Computed values

Q: What does r2SCAN give for Be$_{2}$Ac$_{2}$SiO$_{7}$ (space group P$\bar{4}$2$_{1}$m, tetragonal)?
A: The main component V$_{zz}$ of the EFG tensor at Be is -0.58 ×10²¹ V/m², the η$_{Q}$(Be) is 0.48, the Be quadrupolar coupling constant C$_{Q}$ (absolute value) is 0.738 MHz, the highest-frequency Be NQR line is 0.383 MHz, the main component V$_{zz}$ of the EFG tensor at Ac is -37.1 ×10²¹ V/m² and the η$_{Q}$(Ac) is 0.41.

Q: What does r2SCAN give for 2H-AlAgO$_{2}$?
A: The main component V$_{zz}$ of the EFG tensor at Ag is -17.1 ×10²¹ V/m², the η$_{Q}$(Ag) is 0.00, the main component V$_{zz}$ of the EFG tensor at Al is 1.10 ×10²¹ V/m², the η$_{Q}$(Al) is 0.00, the Al quadrupolar coupling constant C$_{Q}$ (absolute value) is 3.89 MHz and the highest-frequency Al NQR line is 1.17 MHz.

Q: What does r2SCAN give for NbMoPd4 (space group Pmmm)?
A: The main component V$_{zz}$ of the EFG tensor at Nb is -3.73 ×10²¹ V/m², the η$_{Q}$(Nb) is 0.44, the Nb quadrupolar coupling constant C$_{Q}$ (absolute value) is 28.9 MHz, the highest-frequency Nb NQR line is 4.73 MHz, the main component V$_{zz}$ of the EFG tensor at Mo is -1.46 ×10²¹ V/m² and the η$_{Q}$(Mo) is 0.26.

Q: What does r2SCAN give for MnCo$_{2}$Ge (space group P4/mmm, tetragonal)?
A: The main component V$_{zz}$ of the EFG tensor at Co is 3.96 ×10²¹ V/m², the η$_{Q}$(Co) is 0.61, the Co quadrupolar coupling constant C$_{Q}$ (absolute value) is 40.2 MHz, the highest-frequency Co NQR line is 8.29 MHz, the main component V$_{zz}$ of the EFG tensor at Mn is -4.24 ×10²¹ V/m² and the η$_{Q}$(Mn) is 0.00.

Q: What does r2SCAN give for Ga$_{7}$PdBa$_{2}$ (space group P$\bar{4}$m2, tetragonal)?
A: The main component V$_{zz}$ of the EFG tensor at Ba is 1.74 ×10²¹ V/m², the η$_{Q}$(Ba) is 0.90, the Ba quadrupolar coupling constant C$_{Q}$ (absolute value) is 9.94 MHz, the highest-frequency Ba NQR line is 5.60 MHz, the main component V$_{zz}$ of the EFG tensor at Pd is 3.79 ×10²¹ V/m² and the η$_{Q}$(Pd) is 0.00.

Q: What does r2SCAN give for SnGa$_{4}$Zn (space group P6/mmm, hexagonal)?
A: The main component V$_{zz}$ of the EFG tensor at Zn is 1.59 ×10²¹ V/m², the η$_{Q}$(Zn) is 0.00, the Zn quadrupolar coupling constant C$_{Q}$ (absolute value) is 4.69 MHz, the highest-frequency Zn NQR line is 1.41 MHz, the main component V$_{zz}$ of the EFG tensor at Ga is 5.47 ×10²¹ V/m² and the η$_{Q}$(Ga) is 0.00.

Task: estimate the r²SCAN+rVV10 result for NaTlUS3 (space group P21/m).
Answer: main component V$_{zz}$ of the EFG tensor at Na 0.32 ×10²¹ V/m², η$_{Q}$(Na) 0.12, Na quadrupolar coupling constant C$_{Q}$ (absolute value) 0.794 MHz, highest-frequency Na NQR line 0.398 MHz, main component V$_{zz}$ of the EFG tensor at Tl -7.46 ×10²¹ V/m² and η$_{Q}$(Tl) 0.39

Task: estimate the r2SCAN result for Ca2MgIr3Ga4 (space group P-4m2).
Answer: main component V$_{zz}$ of the EFG tensor at Ca 2.15 ×10²¹ V/m², η$_{Q}$(Ca) 0.03, Ca quadrupolar coupling constant C$_{Q}$ (absolute value) 2.12 MHz, highest-frequency Ca NQR line 0.454 MHz, main component V$_{zz}$ of the EFG tensor at Mg 1.42 ×10²¹ V/m² and η$_{Q}$(Mg) 0.00